Task: estimate the LAK on r²SCAN geometries result for InSb (F-43m) with Sn on 6.25% of the In sites (9.0×10²⁰ cm⁻³) (periodic array of neutral dopants, at the undoped r2SCAN+rVV10 lattice, no spin-orbit coupling) (remark: not checked against measurements; the mass is rough, as the band is strongly mixed).
Answer: relative band velocity at EF (doped/undoped, with the dopant-array band-folding correction) 1

Q: What does HSE06-D3(BJ)//r²SCAN+rVV10 with a ωB97M-V cluster correction give for the reaction O-TaCl4* + AlEt3 → O-TaEtCl3* + AlEt2Cl (ligand swap with a co-reactant; following O-H* + TaCl5 → O-TaCl4* + HCl; the grafted Ta is bonded to one O and one OH of the surface) on SiO2(101) surface (α-cristobalite) bearing 4.9 OH/nm² as single silanols (1.63 nm² slab cell) (remark: not checked against measurements)?
A: The E(separated products) − E(separated reactants) is -0.39 eV, the E_rxn with the gaseous product still adsorbed, relative to the separated reactants is -1.87 eV and the product desorption energy is 1.48 eV.

Q: What does r2SCAN meta-GGA give for an O–P defect pair (O_S–P_S) in molybdenite (MoS2) (P63/mmc) (2H, expt. lattice, q = -1, defect point group C_3v)?
A: The interatomic distance d_O–Mo from the defect O, averaged over 3 adjacent Mo atoms is 2.062 Å, the interatomic distance d_P–Mo from the defect P, averaged over 3 adjacent Mo atoms is 2.436 Å and the net μ_spin is 0 μ_B.

Task: estimate the GGA-PBEsol result for W segregated at the Σ7 (321)[-111] symmetric tilt grain boundary in fcc Cu (Γ = 1/0.96 atoms/nm²) (remark: the same calculation in r2SCAN missed its lab check).
Answer: lowest segregation energy, referenced to a substitutional site in bulk Cu (negative values favour segregation) -0.54 eV

Task: estimate the r2SCAN meta-GGA result for interstitial Ta in GaAl3P4 (P-43m) (an ordered alloy) (remark: the spin is unsure; a lower state may be missing).
Answer: Ta local moment for q = +2 (PAW sphere) 1.44 μ_B, Ta local moment for q = +1 (PAW sphere) 1.00 μ_B and Ta local moment for q = 0 (PAW sphere) 0.52 μ_B

Task: estimate the PBEsol on r²SCAN+rVV10 geometries result for a shorted metal-ferroelectric-metal structure of Pca2_1 Hf0.5Zr0.5O2(001) with Ti-terminated TiN(111) as top and bottom electrodes (8 cation planes thick, ordered alloy, rock-salt TiN strained to fit the film, abrupt single-domain model, polarization counted from cubic fluorite, with Sc in place of all the outermost cations and 1/2 O removed for each outermost cation at its top interface) (remark: not checked against measurements; a band edge may be pinned at the Fermi level; electrons in the film probably pin an interface's barrier).
Answer: Δ[(φn,top + φn,bottom)/2] between polarization states (up − down) -0.53 eV

Q: What does r2SCAN meta-GGA give for an O atom (bonded to 3 In; 3.93 Å from the defect) at interstitial H (charge -1; as a hydroxyl; nearest metals In at 2.6 Å, Zn at 2.8 Å, In at 2.8 Å, In at 2.9 Å and In at 3.0 Å) in a-InGaZnO (In:Ga:Zn = 3:1:1) (remark: such values missed their lab check; a learned potential made the glass; it may ionize in a larger cell; metals trap two of the electrons, and in HSE06 such forms are almost never as stable as charge +1; includes a lasting rearrangement of the glass)?
A: The ¹⁷O C_Q is 5.17 MHz and the quadrupolar asymmetry parameter ηQ is 0.46.

Task: estimate the RPBE//rev-vdW-DF2 result for CH3Cl* on Al/Cu-terminated η2-CuAl(001), Miller indices in the b < c < a setting (remark: the same calculation in rev-vdW-DF2 missed its lab check).
Answer: adsorption energy ΔE_ads (exothermic negative) 0.01 eV and energy of formation from CH4(g), HCl(g) and H2(g) 0.95 eV

Task: estimate the DD-PBE0 on HSE06 geometries result for Fe on Ga's site in beta-Ga2O3 (C2/m) (charge -1, spin 2, on the Ga site with 6 O at a mean 2.00 Å, about Cs symmetry, nucleus: Ga with 6 O at 1.89 to 2.11 Å, 3.04 Å from the atom with the most spin, mean of 2 alike).
Answer: ⁶⁹Ga quadrupole coupling constant -8.02 MHz and atomic spin population (Voronoi partitioning) -0.001 electrons

Q: What does r2SCAN meta-GGA give for an O atom (bonded to 2 Ga and 1 Zn; 2.54 Å from the defect) at interstitial H (charge -1; as H on metal; nearest metals Ga at 1.7 Å, In at 1.9 Å, Zn at 2.8 Å, Zn at 2.9 Å and Zn at 3.2 Å) in a-InGaZnO (In:Ga:Zn = 1:1:2) (remark: not checked against measurements; a learned potential made the glass; usually not the lowest form at this charge; without the cell's charged background, about 0.2 eV higher per unit of positive charge; with the core hole its sign may differ)?
A: The O 1s binding energy shift without final-state effects, relative to the O average in the defect-free film is 0.07 eV and the O 1s binding energy shift in the initial-state approximation, relative to the same atom without the defect is -0.25 eV.

Task: estimate the PBEsol on HSE06 geometries result for C on O's site next to Si on Hf's site in HfO2 (Pca21) (charge -1, spin 1/2, on the O site with 4 Hf at a mean 2.18 Å, about C1 symmetry, nucleus: Hf with 6 O at 2.05 to 2.29 Å and 1 C at 2.42 Å, 2.42 Å from the atom with the most spin) (remark: this charge is never the stable one; the electron may be partly the host's own; the isotropic part lacks core polarization).
Answer: Hf-177 isotropic HFCC -12.2 MHz and ¹⁷⁷Hf dipolar HFC A_dip (A∥ = A_iso + 2A_dip) 0.86 MHz

Q: What does r²SCAN+rVV10 give for Re_3 cluster on the clean NiAl(110) surface (lowest-energy geometry found, no chemical reaction with the support) (remark: this method missed its lab check)?
A: The energy per atom to break the cluster up completely into isolated adatoms on the surface is 1.19 eV, the single-atom removal energy, referenced to an isolated adatom on the surface is 2.09 eV, the formation energy per atom relative to the bulk metal is 2.67 eV and the cluster binding energy per atom with respect to atoms in vacuum (> 0 if bound) is 5.29 eV.

Task: estimate the DD-r²SCAN + one-dimensional multiphonon theory with HSE06 coupling result for a Ga–vacancy defect pair (Ga_As–Vac_As) in zinc-blende GaAs (M_tot = 1 μ_B at q = 0, M_tot = 0 μ_B at q = -1, metastable state at q = -1) (remark: from an extrapolated curve; other routes probably dominate; such values missed their lab check badly, and real capture can be far faster).
Answer: direct MPE hole capture cross section at 300 K (initial charge -1) 1.7e-16 cm²

Task: estimate the r²SCAN+rVV10 result for the etch step *Al + *OH + HCl(g) + H2O(g) → *Al-Cl + H2O(g) + H2O(g) (HCl turning OH into H2O, with H2O as the proton's relay) on AlN(0001) with a mixed 3:1 OH:H2O termination covering all outermost Al atoms (periodic slab with a lateral area of 1.00 nm²) (remark: not checked against measurements; a higher saddle may lie on the way; a lower path may exist; other bonds change too; the polar slab has an unscreened field; the saddle covers only a later part of the step; the surface is metastable, as it has a lower form).
Answer: activation energy relative to the start of the reaction path 0.63 eV and transition-state energy relative to the separated reactants -0.92 eV

Q: What does PBEsol ΔSCF on r²SCAN+rVV10 geometries give for a surface Zr atom (bonded to 6 O, and to S of the adsorbate; 1.6 Å below the adsorbate-free surface's top heavy atom) beside intact adsorbed PhSH on (-111)-oriented monoclinic ZrO2 after surface hydroxylation (4.5 × 10¹⁴ OH/cm² in bridging sites) (θ = 0.75 nm⁻²) (remark: its lab check passed, but had no case like this; at best metastable, as a reacted form is lower; less sure for a transition metal in a compound)?
A: The Zr 3d5/2 CLS relative to the substrate component is -0.29 eV.

Q: What does r²SCAN+rVV10 give for the etch step (*Ge)GeH3 → *GeH + GeH2(g) (GeH2 leaving; once the site has reacted with 2 H2) on Ge(111) with a monolayer of H (one on each outermost Ge atom) (periodic slab with a lateral area of 1.25 nm²) (remark: may include the relief of strain in an etched pit)?
A: The product Ge-H bond length (new bond) is 1.53 Å.

Q: What does rev-vdW-DF2 give for CHCCCHO(a) → CHCCCO(a) + H(a) on the Ir(100) facet (remark: not checked against measurements)?
A: The surface reaction energy ΔE, each adsorbate in its own cell is -0.18 eV.

Q: What does r²SCAN on HSE06 geometries give for Cr at the Ti position (Cr_Ti) in rutile TiO2 (charge 0, spin 1, about C2 symmetry, nucleus: O with 1 Cr at 1.76 Å and 2 Ti at 2.09 Å, 1.76 Å from the atom with the most spin) (remark: in a test radical the isotropic part was over 25% off the all-electron value)?
A: The isotropic hyperfine interaction with the oxygen-17 nucleus is 8.23 MHz and the electron–nuclear dipolar coupling constant T for ¹⁷O (A∥ = A_iso + 2T) is 9.06 MHz.

Q: What does LAK on r²SCAN geometries give for an O atom (bonded to 1 Ga and 2 Zn at 1.79 to 1.98 Å) in amorphous oxide of Ga and Zn in the atomic ratio 2:1 (melt-quench model no. 7, without defects) (remark: such values missed their lab check; a learned potential made the glass)?
A: The ¹⁷O C_Q is -4.10 MHz.

Q: What does r²SCAN on HSE06 geometries give for a Bi–Te defect pair (Bi_Si–Te_Si) in diamond cubic Si (Fd-3m) (charge 0, spin 1/2, about C3v symmetry, nucleus: Si with 4 Si at 2.36 Å, 4.48 Å from the atom with the most spin, mean of 3 alike, the lower in isotropic coupling's size of 2 such) (remark: probably depends on the cell's size; the isotropic part lacks core polarization)?
A: The isotropic part of the ²⁹Si hyperfine tensor is -14.0 MHz and the anisotropic ²⁹Si hyperfine constant b (A∥ = a + 2b) is -0.14 MHz.

Task: estimate the GGA-PBEsol result for cation-codoped polar orthorhombic ZrO2 containing La (6.25% of cation sites) and Nb (6.25% of cation sites) ((001) film, +2% biaxial strain, Zr28La2Nb2O64 SQS cell, homogeneous polarization switching via Pbcm with O crossing the cation planes) (remark: not checked against measurements).
Answer: ferroelectric switching barrier 138.0 meV per formula unit, E_reversed − E_initial (dopants fixed in place) 0.5 meV per formula unit and spontaneous polarization Ps (half the switched charge along c) 72.0 μC cm⁻²

Task: estimate the B2GP-PLYP-D3(BJ)//ωB97X-D3(BJ) result for the gas-phase dissociative electron attachment e⁻ + AsMe2(tBu) → AsMe(tBu) + CH3⁻ (remark: not checked against measurements).
Answer: thermochemical threshold Eth(0 K) 2.73 eV

Task: estimate the TASK result for V_Si near the interface of Hf0.5Zr0.5O2/SiO2 on Si(001) (7.2 Å inside the Si from Si/SiO2 interface 1 (top (001) face of Si), site with 4 bonds to Si) (remark: one site in one model; a nearby site is lower; a lower state of another sort isn't counted; the defect moves or rebonds away from this site; the same calculation in HSE06 missed its lab check).
Answer: 0/-1 trap level above the silicon valence band edge 0.39 eV

Q: What does r²SCAN ΔSCF on r²SCAN+rVV10 geometries give for an N atom (in a molecule with no bond to the surface; bonded to 2 C and Zr; accepting an H bond from O; one of 3 alike) of intact adsorbed ZrCp(NMe2)3 on hydroxylated α-Al2O3(0001) surface with 15.3 bridging OH groups per nm² (θ = 0.73 nm⁻²) (remark: its lab check passed, but had no case like this)?
A: The N 1s BE (vs. E_vac of the adsorbate-free surface, one-point calibration to experiment) is 401.83 eV.